Calculated properties

At the PBE0 level, BaPbF4 (Pmn21) (no spin) shows a computed band gap of 6.75 eV.
According to r²SCAN+U+rVV10, K4Fe3Cl12 (I4/m) has a largest atomic moment of 3.97 μB, a magnetisation of 0.00 T and a lead of parallel spins over the best other order of -118.9 meV per magnetic atom.
According to r²SCAN+rVV10, Cl₂F₅InSc₂ (P4/mmm, No. 123) has a net moment of 0.00 μB/atom.
At the HSE06 level, CuNaO (P6₃/mmc, No. 194) shows a computed band gap of 1.58 eV.